Computed values

IrLaSb2 [Cmmm, #65] was studied in r2SCAN+rVV10, where its elastic constant (C44) equals 104 GPa, its elastic constant (C55) equals 13.4 GPa and its elastic constant (C66) equals 20.3 GPa.

Al3Mg7 [C2/m, #12] was studied in r2SCAN meta-GGA, where its nearest neighbours (Mg–Al) equals 2.95 Å and its nearest neighbours (Mg–Mg) equals 3.04 Å.

RhNi6Cr2 [Fmmm, #69] was studied in r2SCAN meta-GGA, where its states at the Fermi level equals 1.04 per eV per atom.

Within r2SCAN meta-GGA, parkerite (Bi2Ni3S2) is found to have an interband ε2 (3 eV) of 13 and an interband ε2 (5 eV) of 7.0.

Within r2SCAN+rVV10, Ta3SeI4Br3 [P3m1, #156] is found to have an electrons per atom (filled shells, Ta 5d) of 3.9, a band centre from the valence band top (filled shells, Ta 5d) of -2.45 eV, an electrons per atom (filled shells, Se 4p) of 4.3, a band centre from the valence band top (filled shells, Se 4p) of -3.11 eV, an electrons per atom (filled shells, I 5p) of 5.2 and a band centre from the valence band top (filled shells, I 5p) of -2.86 eV.

Within r2SCAN meta-GGA, Ir2RuSr6O12 [C2/m, #12] is found to have a sizes of spin moments (with spin-orbit coupling, Ru) of 1.11 μB and a net spin moment (with spin-orbit coupling) of 2.91 μB per formula unit.

Within r2SCAN meta-GGA, La2Y3Ru2 [C2/m] is found to have an elastic constant (C11) of 66.6 GPa, an elastic constant (C12) of 33.4 GPa, an elastic constant (C13) of 22.2 GPa, an elastic constant (C22) of 103 GPa, an elastic constant (C23) of 34.9 GPa and an elastic constant (C33) of 82.3 GPa.

HgAlCl4 [P-1] was studied in r2SCAN+rVV10 shifted to the HSE06 gap, where its onset of direct absorption at 1 per μm equals 3.95 eV, its calculated onset above band gap equals 0.11 eV, its onset of direct absorption at 10 per μm equals 3.97 eV, its direct absorption at 589 nm equals 0.00 per μm and its efficiency of an ideal solar cell 0.5 μm thick by direct absorption equals 0.0 %.

YSiO2N [Cmcm] was studied in HSE06 hybrid DFT, where its calculated band gap equals 5.57 eV.

C14H13AgF6N5P [P-1, #2] was studied in r2SCAN+rVV10, where its shear modulus equals 4.7 GPa, its Young's modulus equals 12.9 GPa, its Poisson ratio equals 0.38, its density equals 2.05 g/cm³, its hydrostatic bulk modulus equals 15.4 GPa and its universal anisotropy index equals 9.0.

Ag3FeC6N6 [P-31m, #162] was studied in r2SCAN meta-GGA, where its field gradient Vzz (N) equals -4.47 ×10²¹ V/m², its field gradient's asymmetry (N) equals 0.28, its quadrupole coupling size (N) equals 2.21 MHz and its highest NQR line (N) equals 1.81 MHz.

WNb2Si6 [C222, #21] was studied in r2SCAN meta-GGA, where its mean Bader charge (Nb) equals 0.89 e, its mean Bader charge (W) equals 0.21 e and its mean Bader charge (Si) equals -0.33 e.

Within r2SCAN meta-GGA, Ni7Pt5 [Pmmm] is found to have a plasma frequency of 5.08 eV, a rms Fermi velocity of 3.45 ×10⁵ m/s, a resistivity times mean free path of 8.50 ×10⁻¹⁶ Ω m², a lowest plasma frequency of 4.80 eV, a highest plasma frequency of 5.45 eV and a resistivity times mean free path along best axis of 7.67 ×10⁻¹⁶ Ω m².

Zn12Cu5Sc2 [R-3m, #166] was studied in r2SCAN meta-GGA, where its formation energy equals -0.22 eV per atom.

InTi2 [I4/mmm, #139] was studied in r2SCAN meta-GGA, where its electrons per atom (filled shells, Ti 3d) equals 2.9, its band centre from the Fermi level (filled shells, Ti 3d) equals -1.15 eV, its electrons per atom (filled shells, In 5s) equals 1.2, its band centre from the Fermi level (filled shells, In 5s) equals -6.05 eV, its electrons per atom (filled shells, In 5p) equals 2.6 and its band centre from the Fermi level (filled shells, In 5p) equals -2.61 eV.

Within r2SCAN meta-GGA, Na2RbSbF6 [R3, #146] is found to have a mean electron effective mass of 0.97 electron masses.

CdMgLaGe2 [I-4m2, #119] was studied in r2SCAN meta-GGA, where its field gradient Vzz (La) equals 5.65 ×10²¹ V/m², its field gradient's asymmetry (La) equals 0.00, its quadrupole coupling size (La) equals 28.1 MHz, its highest NQR line (La) equals 6.03 MHz, its field gradient Vzz (Mg) equals -0.34 ×10²¹ V/m² and its field gradient's asymmetry (Mg) equals 0.00.

Within r2SCAN meta-GGA, Pt3U3Sb4 [I-43d, #220] is found to have a net magnetic moment of 0.00 μB per atom.

C8H15ClFNO4 [P-1] was studied in r2SCAN+rVV10, where its mean electron effective mass equals 16.00 electron masses.

Within r2SCAN meta-GGA, Tc4LaGe2 [Cmmm, #65] is found to have a colour CIELAB (L*) of 78, a colour CIELAB (a*) of 0.00, a colour CIELAB (b*) of -4 and a colour CIELAB (C*) of 4.

Tl3NbSe3S [R3m] was studied in HSE06 hybrid DFT, where its calculated least direct gap equals 2.50 eV, its calculated band gap with spin-orbit coupling equals 2.16 eV and its calculated least direct gap with spin-orbit coupling equals 2.31 eV.

Within r2SCAN meta-GGA, CoZr2Sb [P2_1/m, #11] is found to have a calculated band gap with spin-orbit coupling of 0.00 eV.

Within r2SCAN+SOC, Zn2P4O12·8H2O [P-1] is found to have a valence spin splitting of 0.00 meV, a valence spin splitting coefficient α of 0.00 eV Å, a conduction spin splitting of 0.00 meV and a conduction spin splitting coefficient α of 0.00 eV Å.

Within r2SCAN meta-GGA, GdYbCd2 [Fm-3m] is found to have a mean Bader charge (Gd) of 1.26 e, a mean Bader charge (Yb) of 1.25 e and a mean Bader charge (Cd) of -1.26 e.